Within vdW-DF2, Mo(NtBu)2(NMe2)2 adsorbed on Ru(0001), with a quarter layer of O in hcp hollows (2×2) (coverage 0.57 × 10¹⁴ cm⁻², molecular state) is found to have a shortest Mo-O bond length between adsorbate and surface of 2.37 Å.

Within r²SCAN+rVV10, MoF6 adsorbed on a bare Cu2O(111) slab (coverage 0.81 × 10¹⁴ cm⁻², molecular state) (remark: partly dissociated, with a bond stretched by over 18%; the gap nearly closes, so it's sensitive to the cell and method; distant slab atoms move, so it may depend on the cell's size; the surface is metastable, as it has a lower form) is found to have a shortest Mo-O bond length between adsorbate and surface of 1.96 Å, a shortest F-Cu bond length between adsorbate and surface of 1.85 Å and a largest change in molybdenum-fluorine bond length on adsorption of 0.425 Å.